DFT (r2SCAN) gives SmFe10Si2 (space group Immm) a mean atomic volume of 13.1 Å³/atom.
r2SCAN+U predicts that Au2ZrTiO5 (space group P-1) has a mean atomic volume of 14.0 Å³/atom.
r2SCAN+DMFT at 600 K with a fixed double counting predicts that TiCo2Be (space group Fm-3m) (double counting: fixed, bands: r2scan, kelvin: 600) has a spectral weight on magnetic ions normalised to the total at the poorer edge of the DMFT energy gap, assigned 0 if there is no gap or a broad band sets it of 0.00 %.
DFT (r2SCAN) gives Mn3TiN3 (space group Pmmm) a highest magnetic moment on any atom of 3.29 μ_B, a spontaneous magnetization of 0.00 T, a magnitude of the spin polarisation of the Fermi-level density of states of 0.00 % and a FM stabilisation energy against the most favourable competing order of -112 meV per magnetic atom.
r2SCANh gives TeO2F2 (space group P21/c) a formation energy per atom of -1.52 eV atom⁻¹.
r2SCAN+rVV10 predicts that CoSi2Bi (space group P21/m) has a mean atomic volume of 17.8 Å³/atom.
DFT (r2SCAN) predicts that Fe3NS2 (space group C2) has a density of 4.39 g/cm^3, a cohesive energy of 4.47 eV atom⁻¹ and an electronic density of states at the Fermi level N(EF) of 0.245 per eV per atom.
r2SCAN+U predicts that CuBe2O3 (space group P42/mmc) has a magnetic moment of 0.00 μ_B/atom.